r2SCAN meta-GGA predicts that CaMg3O4 (Pm-3m) (temperature: 300) has a lattice thermal conductivity κL in the c direction at 300 K from the phonon BTE with the r2SCAN functional of 13.06 W/mK.

r2SCAN meta-GGA predicts that MgTa2Se4 (Pnnm) (temperature: 300) has a lattice thermal conductivity κL in the c direction at 300 K from the phonon BTE with the r2SCAN functional of 11.96 W/mK.

r2SCAN+rVV10 gives CaNiCo2O6 (P-31m) (temperature: 300) a lattice thermal conductivity κL in the c direction at 300 K from the phonon BTE with the r2SCAN functional of 8.98 W/mK.

r2SCAN meta-GGA predicts that ZnBe4Te5 (I-4) (temperature: 300) has a lattice thermal conductivity κL in the c direction at 300 K from the phonon BTE with the r2SCAN functional of 22.03 W/mK and a lattice thermal conductivity enhancement on isotopic purification at 300 K (r2SCAN) of 14.5 %.

r2SCAN meta-GGA gives AlSbO4 (Cmmm) (temperature: 300) a lattice thermal conductivity κL in the c direction at 300 K from the phonon BTE with the r2SCAN functional of 57.86 W/mK.

r2SCAN meta-GGA predicts that ZnBeSe2 (P-4m2) (temperature: 300) has a lattice thermal conductivity κL in the c direction at 300 K from the phonon BTE with the r2SCAN functional of 18.19 W/mK.

r2SCAN meta-GGA predicts that Pd3TeO6 (C2/m) (temperature: 300) has a lattice thermal conductivity κL in the c direction at 300 K from the phonon BTE with the r2SCAN functional of 15.92 W/mK.

r2SCAN meta-GGA predicts that Mo2O3(PO4)2 (Fmm2) (temperature: 300) has a lattice thermal conductivity κL in the c direction at 300 K from the phonon BTE with the r2SCAN functional of 1.29 W/mK.

r2SCAN meta-GGA predicts that Mg2GeO4 (Fd-3m) (temperature: 300) has a lattice thermal conductivity κL in the c direction at 300 K from the phonon BTE with the r2SCAN functional of 34.52 W/mK and a lattice thermal conductivity enhancement on isotopic purification at 300 K (r2SCAN) of 4.4 %.

r2SCAN meta-GGA predicts that LiGaGe2N4 (Pmn2_1) (temperature: 300) has a lattice thermal conductivity κL in the c direction at 300 K from the phonon BTE with the r2SCAN functional of 75.29 W/mK.

r2SCAN meta-GGA predicts that RbNb3O8 (P2_1/m) (temperature: 300) has a lattice thermal conductivity κL in the c direction at 300 K from the phonon BTE with the r2SCAN functional of 1.78 W/mK.

r2SCAN meta-GGA gives alpha-AlF3 (R-3c) (temperature: 300) a lattice thermal conductivity κL in the c direction at 300 K from the phonon BTE with the r2SCAN functional of 25.65 W/mK. When AlF3 (phase not stated) is measured, the thermal conductivity is 0.31 W/(m K) (cross-plane, 0.194-0.544 um film on sapphire).

r2SCAN meta-GGA gives WO3 (Aem2) (temperature: 300) a lattice thermal conductivity κL in the c direction at 300 K from the phonon BTE with the r2SCAN functional of 3.63 W/mK.

r2SCAN meta-GGA gives ZrCoAs (F-43m) (temperature: 300) a lattice thermal conductivity κL in the c direction at 300 K from the phonon BTE with the r2SCAN functional of 23.38 W/mK.

r2SCAN meta-GGA predicts that CsSn3As3 (Pnma) (temperature: 300) has a lattice thermal conductivity κL in the c direction at 300 K from the phonon BTE with the r2SCAN functional of 0.24 W/mK.

r2SCAN+rVV10 predicts that Ba3Ag2Si2Te8 (I-42d) (temperature: 300) has a lattice thermal conductivity κL in the c direction at 300 K from the phonon BTE with the r2SCAN functional of 0.36 W/mK.

r2SCAN meta-GGA predicts that Be8BAsSe2S6 (P3m1) (temperature: 300) has a lattice thermal conductivity κL in the c direction at 300 K from the phonon BTE with the r2SCAN functional of 29.59 W/mK.

r2SCAN meta-GGA predicts that LiAlGeO4 (Imma) (temperature: 300) has a lattice thermal conductivity κL in the c direction at 300 K from the phonon BTE with the r2SCAN functional of 25.04 W/mK.

r2SCAN meta-GGA predicts that MgS (P4_2/mnm) (temperature: 300) has a lattice thermal conductivity κL in the c direction at 300 K from the phonon BTE with the r2SCAN functional of 25.97 W/mK.

r2SCAN meta-GGA gives Mg2SbN3 (Imm2) (temperature: 300) a lattice thermal conductivity κL in the c direction at 300 K from the phonon BTE with the r2SCAN functional of 46.10 W/mK.

r2SCAN meta-GGA gives MgAl2SiAs4 (I-42m) (temperature: 300) a lattice thermal conductivity κL in the c direction at 300 K from the phonon BTE with the r2SCAN functional of 37.26 W/mK.

r2SCAN meta-GGA predicts that Nd2Zr2O7 (Fd-3m) (temperature: 300) has a lattice thermal conductivity κL in the c direction at 300 K from the phonon BTE with the r2SCAN functional of 1.76 W/mK. When Nd2Zr2O7 (Fd-3m) is measured, the thermal conductivity is 1.6 W/(m K).

r2SCAN+rVV10 gives CsHg3Cd3GeAs3Se12 (R3) (temperature: 300) a lattice thermal conductivity κL in the c direction at 300 K from the phonon BTE with the r2SCAN functional of 0.55 W/mK.

r2SCAN meta-GGA gives Cs2Rb6AuIn11 (R-3c) (temperature: 300) a lattice thermal conductivity κL in the c direction at 300 K from the phonon BTE with the r2SCAN functional of 0.25 W/mK.

r2SCAN+rVV10 gives Ag2CdSiTe4 (I-42m) (temperature: 300) a lattice thermal conductivity κL in the c direction at 300 K from the phonon BTE with the r2SCAN functional of 0.64 W/mK.

r2SCAN meta-GGA predicts that wurtzite AlSb (P63mc) (temperature: 300) has a lattice thermal conductivity κL in the c direction at 300 K from the phonon BTE with the r2SCAN functional of 48.90 W/mK. In the lab, AlSb (sphalerite, F-43m) shows a thermal conductivity of 60 W/(m K) (300 K).

r2SCAN meta-GGA gives YMgO2F (R3m) (temperature: 300) a lattice thermal conductivity κL in the c direction at 300 K from the phonon BTE with the r2SCAN functional of 13.64 W/mK.

r2SCAN meta-GGA predicts that Rb4Ga4Ge19 (P-43n) (temperature: 300) has a lattice thermal conductivity κL in the c direction at 300 K from the phonon BTE with the r2SCAN functional of 4.28 W/mK.

r2SCAN meta-GGA gives NaGa3N3H (P3m1) (temperature: 300) a lattice thermal conductivity κL in the c direction at 300 K from the phonon BTE with the r2SCAN functional of 7.47 W/mK.

r2SCAN+rVV10 predicts that Au3SbS3 (R3c) (temperature: 300) has a lattice thermal conductivity κL in the c direction at 300 K from the phonon BTE with the r2SCAN functional of 1.38 W/mK.

r2SCAN+rVV10 gives Pt2SnSiSe2 (R3) (temperature: 300) a lattice thermal conductivity κL in the c direction at 300 K from the phonon BTE with the r2SCAN functional of 10.85 W/mK.

r2SCAN meta-GGA gives Pb2MoO4 (P-4) (temperature: 300) a lattice thermal conductivity κL in the c direction at 300 K from the phonon BTE with the r2SCAN functional of 1.99 W/mK.